Calculated properties

r2SCAN molecular dynamics gives the magnesium recoil atom in MgO (space group Fm-3m, #225) ([-0.03 0.87 1] knock-on in a 184-atom cell at 0 K, 6-fold coordinated by O, launched 41° from the vector to a bonded neighbour, initial line of flight passing 0.2 Å from the Mg atom 3.0 Å ahead) a farthest excursion of the struck atom (after a recoil of 11.9 eV) of 1.35 Å, a farthest excursion of the struck atom (after a recoil of 17.2 eV) of 1.64 Å, a farthest excursion of the struck atom (after a recoil of 20.6 eV) of 1.79 Å, a farthest excursion of the struck atom (after a recoil of 24.8 eV) of 1.92 Å, a farthest excursion of the struck atom (after a recoil of 29.7 eV) of 2.03 Å and a farthest excursion of the struck atom (after a recoil of 35.7 eV) of 2.90 Å.